DFT results

1. tetragonal Pt4La2GeP3 (No. 115): DFT (r2SCAN) N_5d(E_F) of La in states/(eV·La atom) 0.31, N_4f(E_F) of La in states/(eV·La atom) 0.075, N_5d(E_F) of Pt in states/(eV·Pt atom) 0.28, N_4s(E_F) of Ge in states/(eV·Ge atom) 0.071, N_4p(E_F) of Ge in states/(eV·Ge atom) 0.27, N_3p(E_F) of P in states/(eV·P atom) 0.28
2. cubic InPdNiMg (No. 216): DFT (r2SCAN) N_3d(E_F) of Ni in states/(eV·Ni atom) 0.74, N_4d(E_F) of Pd in states/(eV·Pd atom) 0.24, N_5s(E_F) of In in states/(eV·In atom) 0.071, N_5p(E_F) of In in states/(eV·In atom) 0.52
3. hexagonal La5Ge3Se (No. 193): DFT (r2SCAN) N_5d(E_F) of La in states/(eV·La atom) 0.83, N_4f(E_F) of La in states/(eV·La atom) 0.064, N_4s(E_F) of Ge in states/(eV·Ge atom) 0.008, N_4p(E_F) of Ge in states/(eV·Ge atom) 0.11, N_4p(E_F) of Se in states/(eV·Se atom) 0.036
4. monoclinic CuPtHf2 (No. 11): DFT (r2SCAN) N_5d(E_F) of Hf in states/(eV·Hf atom) 0.74, N_5d(E_F) of Pt in states/(eV·Pt atom) 0.11, N_3d(E_F) of Cu in states/(eV·Cu atom) 0.12
5. CaCu3Zn2 (Cmcm): DFT (r2SCAN) N_3d(E_F) of Ca in states/(eV·Ca atom) 0.55, N_3d(E_F) of Cu in states/(eV·Cu atom) 0.081, N_3d(E_F) of Zn in states/(eV·Zn atom) 0.010
6. VNiPd4 (C2/m): DFT (r2SCAN) N_3d(E_F) of V in states/(eV·V atom) 1.48, N_3d(E_F) of Ni in states/(eV·Ni atom) 1.29, N_4d(E_F) of Pd in states/(eV·Pd atom) 0.44
7. monoclinic Sn2Ga2Au5 (No. 12): DFT (r2SCAN) N_5d(E_F) of Au in states/(eV·Au atom) 0.095, N_4s(E_F) of Ga in states/(eV·Ga atom) 0.12, N_4p(E_F) of Ga in states/(eV·Ga atom) 0.45, N_5s(E_F) of Sn in states/(eV·Sn atom) 0.081, N_5p(E_F) of Sn in states/(eV·Sn atom) 0.57
8. tetragonal YAsS (No. 129): DFT (r2SCAN) N_4d(E_F) of Y in states/(eV·Y atom) 0.020, N_4s(E_F) of As in states/(eV·As atom) 0.027, N_4p(E_F) of As in states/(eV·As atom) 0.14, N_3p(E_F) of S in states/(eV·S atom) 0.008
9. monoclinic Zr4CaS8 (No. 12): DFT (r2SCAN) N_3d(E_F) of Ca in states/(eV·Ca atom) 0.14, N_4d(E_F) of Zr in states/(eV·Zr atom) 0.97, N_3p(E_F) of S in states/(eV·S atom) 0.11
10. Nb2Rh3In2 (R-3m): DFT (r2SCAN) N_4d(E_F) of Nb in states/(eV·Nb atom) 0.44, N_4d(E_F) of Rh in states/(eV·Rh atom) 0.25, N_5s(E_F) of In in states/(eV·In atom) 0.025, N_5p(E_F) of In in states/(eV·In atom) 0.19
11. Nb4InC2S (P-6m2): DFT (r2SCAN) N_4d(E_F) of Nb in states/(eV·Nb atom) 0.56, N_5s(E_F) of In in states/(eV·In atom) 0.042, N_5p(E_F) of In in states/(eV·In atom) 0.14, N_2p(E_F) of C in states/(eV·C atom) 0.076, N_3p(E_F) of S in states/(eV·S atom) 0.089
12. trigonal ZrSc3C2Sb2 (No. 156): DFT (r2SCAN) N_3d(E_F) of Sc in states/(eV·Sc atom) 0.62, N_4d(E_F) of Zr in states/(eV·Zr atom) 1.04, N_2p(E_F) of C in states/(eV·C atom) 0.089, N_5s(E_F) of Sb in states/(eV·Sb atom) 0.019, N_5p(E_F) of Sb in states/(eV·Sb atom) 0.45